Task: estimate the PBEsol result for a B1 scandium monosulphide(1 1 0) slab (film thickness 7.3 Å).
Answer: work function 3.21 eV

Task: estimate the PBEsol result for a Rh5Ru(1 0 0) slab (No. 12) (film thickness 17.0 Å).
Answer: work function 5.11 eV

Task: estimate the PBEsol result for a Heusler AlRu2Ti(1 1 0) slab (No. 225) (film thickness 4.3 Å).
Answer: work function 4.70 eV

Q: What does PBE give for the point defect Bi_Ta in a sheet of tantalum(IV) sulfide (TaS2) (substituted fraction x = 1/12)?
A: The work function is 5.14 eV.

Q: What does optB86b-vdW give for a Zn2C(0 0 1) slab (No. 136) (film thickness 8.2 Å)?
A: The work function is 4.68 eV.

Task: estimate the PBE result for a body-centered cubic molybdenum(0 0 1) slab (film thickness 4.7 Å).
Answer: work function 3.99 eV
Experimentally, the (001) surface of Mo (Im-3m) has a work function of 4.5 eV (single crystal, (001) face, thermionic emission).

Task: estimate the r2SCAN result for the (010) surface of Nb4As3P (Cm) (6.8 Å film) (remark: doubtful).
Answer: work function 4.00 eV

Q: What does PBE give for an AgCoAs2(11-20) slab (No. 164) (film thickness 3.8 Å)?
A: The work function is 4.62 eV.

Task: estimate the PBE+D3 result for an InCuAuLi(1 1 0) slab (No. 216) (film thickness 8.8 Å).
Answer: work function 3.73 eV

Q: What does revPBE give for a 3R-calcium disilicide(10-11) slab (No. 166) (film thickness 16.1 Å)?
A: The work function is 3.63 eV.

Q: What does LDA give for the (001) surface of MnSe2 (Pa-3) (11.6 Å film) (remark: not the ground state)?
A: The work function is 4.96 eV.

Task: estimate the PBEsol result for the (100) surface of Si9C (Imm2) (7.3 Å film).
Answer: work function 4.88 eV

Q: What does PBE give for the (11-20) surface of Si3C (R3m) (6.6 Å film)?
A: The work function is 4.67 eV.

Q: What does PBEsol give for a RuZrN2(11-20) slab (No. 166) (film thickness 8.3 Å)?
A: The work function is 4.14 eV.

Q: What does LDA give for a two-dimensional crystal of 4Hb-tantalum(IV) selenide (1L)?
A: The work function is 4.99 eV.

Q: What does r2SCAN give for a Cu2LaSi2(1 0 0) slab (No. 139) (film thickness 8.2 Å)?
A: The work function is 3.89 eV.

Task: estimate the PBE result for a PdCoGeSi(1 0 0) slab (No. 4) (film thickness 9.4 Å).
Answer: work function 4.46 eV

Q: What does PBEsol give for an AlZnSc2(1 1 0) slab (No. 225) (film thickness 7.1 Å)?
A: The work function is 4.00 eV.

Q: What does PBE give for the (010) surface of WNbO4 (Cmmm) (10.6 Å film)?
A: The work function is 4.75 eV.

Task: estimate the LDA result for the point defect Ge_Ga in a sheet of GaInS2 (25% Ge doping) (remark: doubtful).
Answer: work function 4.87 eV

Task: estimate the PBE+rVV10L result for a fcc iridium(0 0 1) slab (No. 225) (film thickness 9.6 Å).
Answer: work function 5.68 eV
When it is measured, the work function is 5.67 eV (fcc, single crystal, (001) face).

Q: What does r2SCAN+SOC give for a slab model of the (100) surface of WTaGe2Si2 (≈8-Å-thick layer with the outermost Ge substituted by C, indices in the ordered crystal's lattice basis)?
A: The work function is 4.57 eV.

Task: estimate the PBE+D3(BJ) result for a sheet of VSnS2Se2 (Pm) (1 layer) (remark: doubtful).
Answer: work function 5.55 eV

Task: estimate the PBEsol result for a CsCl-type HgLa(1 1 0) slab (film thickness 5.5 Å).
Answer: work function 2.16 eV